We ran r2SCAN+rVV10 on Ca$_2$SrBr$_6$ (C2/m) and found that its density of states effective mass of holes is 1.4 mₑ, its valence-band effective DOS at 300 K is 4.1e+19 cm^-3 and its energy separation between the two highest valence bands is 0.34 eV. When GdS$_2$Br$_2$ (P-1) is calculated with r2SCAN+rVV10, the density of states effective mass of holes is 21 mₑ, the valence-band effective DOS at 300 K is 2.4e+21 cm^-3 and the energy separation to the next valence band of the same spin is 0.40 eV. When CaSrI$_4$ (P2/m) is calculated with r2SCAN+rVV10, the density of states effective mass of holes is 1.1 mₑ, the valence-band effective DOS at 300 K is 3.1e+19 cm^-3 and the energy separation between the two highest valence bands is 0.20 eV. We ran r2SCAN+rVV10 on TiCuPSe$_5$ (P-1) and found that its density of states effective mass of holes is 4.6 mₑ, its valence-band effective DOS at 300 K is 2.5e+20 cm^-3 and its energy separation between the two highest valence bands is 0.00 eV. When SnY$_2$Cl$_8$ (C2/m) is calculated with r2SCAN+rVV10, the density of states effective mass of holes is 4.6 mₑ, the valence-band effective DOS at 300 K is 2.5e+20 cm^-3 and the energy separation between the two highest valence bands is 1.17 eV. We ran r2SCAN+rVV10 on KNbO$_7$Se$_2$ (Cmc2$_1$) and found that its density of states effective mass of holes is 3.3 mₑ, its valence-band effective DOS at 300 K is 1.5e+20 cm^-3 and its energy separation between the two highest valence bands is 0.00 eV. We ran r2SCAN+rVV10 on SnF$_2$ (C2/m) and found that its density of states effective mass of holes is 3.6 mₑ, its valence-band effective DOS at 300 K is 1.7e+20 cm^-3 and its energy separation between the two highest valence bands is 1.21 eV. When C8H22I4N2Pb (P21/c) is calculated with r2SCAN+rVV10, the density of states effective mass of holes is 1.2 mₑ, the valence-band effective DOS at 300 K is 3.2e+19 cm^-3 and the energy separation between the two highest valence bands is 0.40 eV. We ran r2SCAN+rVV10 on BiYBr$_6$ (C2) and found that its density of states effective mass of holes is 4.8 mₑ, its valence-band effective DOS at 300 K is 2.6e+20 cm^-3 and its energy separation between the two highest valence bands is 0.19 eV. When CaB$_5$O$_8$(OH)·H$_2$O (P2$_1$/c) is calculated with r2SCAN+rVV10, the density of states effective mass of holes is 5.9 mₑ, the valence-band effective DOS at 300 K is 3.6e+20 cm^-3 and the energy separation between the two highest valence bands is 0.00 eV. We ran r2SCAN+rVV10 on NdBr2Cl (Cmcm) and found that its density of states effective mass of holes is 2.0 mₑ, its valence-band effective DOS at 300 K is 6.9e+19 cm^-3 and its energy separation between the two highest valence bands is 0.12 eV. When VIn$_2$Br$_5$ (Fmm2) is calculated with r2SCAN+U+rVV10, the density of states effective mass of holes is 2.3 mₑ, the valence-band effective DOS at 300 K is 8.8e+19 cm^-3 and the energy separation to the next valence band of the same spin is 0.02 eV. When TaScS$_4$ (P2/m) is calculated with r2SCAN+rVV10, the density of states effective mass of holes is 2.4 mₑ, the valence-band effective DOS at 300 K is 9.6e+19 cm^-3 and the energy separation between the two highest valence bands is 0.00 eV. We ran r2SCAN+U+rVV10 on MnP$_5$O$_{15}$ (P2$_1$/m) and found that its density of states effective mass of holes is 14 mₑ, its valence-band effective DOS at 300 K is 1.4e+21 cm^-3, its energy separation to the next valence band of the same spin is 0.00 eV and its energy separation between the spin-up and spin-down valence-band maxima is 0.00 eV. When β-V$_2$O$_5$ is calculated with r2SCAN+rVV10, the density of states effective mass of holes is 5.2 mₑ, the valence-band effective DOS at 300 K is 2.9e+20 cm^-3 and the energy separation between the two highest valence bands is 0.00 eV. We ran r2SCAN+rVV10 on SnZrSeS$_3$ (Pmn2$_1$) and found that its density of states effective mass of holes is 3.2 mₑ, its valence-band effective DOS at 300 K is 1.4e+20 cm^-3 and its energy separation between the two highest valence bands is 0.04 eV. When Al$_4$P$_6$S$_{18}$ (C2) is calculated with r2SCAN+rVV10, the density of states effective mass of holes is 3.2 mₑ, the valence-band effective DOS at 300 K is 1.4e+20 cm^-3 and the energy separation between the two highest valence bands is 0.01 eV. When CH$_2$HgN$_5$ (P2$_1$/c) is calculated with r2SCAN+rVV10, the density of states effective mass of holes is 2.0 mₑ, the valence-band effective DOS at 300 K is 7.2e+19 cm^-3 and the energy separation between the two highest valence bands is 0.16 eV. We ran r2SCAN+rVV10 on CdI4Pb (C2/m, no. 12) and found that its density of states effective mass of holes is 1.2 mₑ, its valence-band effective DOS at 300 K is 3.3e+19 cm^-3 and its energy separation between the two highest valence bands is 0.51 eV. We ran r2SCAN+rVV10 on AlSCl (Pca2$_1$) and found that its density of states effective mass of holes is 7.6 mₑ, its valence-band effective DOS at 300 K is 5.3e+20 cm^-3 and its energy separation between the two highest valence bands is 0.00 eV. We ran r2SCAN+rVV10 on orthorhombic Bi$_2$S$_3$ and found that its density of states effective mass of holes is 2.8 mₑ, its valence-band effective DOS at 300 K is 1.2e+20 cm^-3 and its energy separation between the two highest valence bands is 0.00 eV. When InAuTe$_2$ (P-1) is calculated with r2SCAN+rVV10, the density of states effective mass of holes is 1.5 mₑ, the valence-band effective DOS at 300 K is 4.6e+19 cm^-3 and the energy separation between the two highest valence bands is 0.19 eV. When PaO$_2$I (Cmcm) is calculated with r2SCAN+rVV10, the density of states effective mass of holes is 4.5 mₑ, the valence-band effective DOS at 300 K is 2.4e+20 cm^-3 and the energy separation between the two highest valence bands is 0.00 eV. We ran r2SCAN+rVV10 on Bi2SbS4I (C2/m) and found that its density of states effective mass of holes is 0.62 mₑ, its valence-band effective DOS at 300 K is 1.2e+19 cm^-3 and its energy separation between the two highest valence bands is 0.58 eV.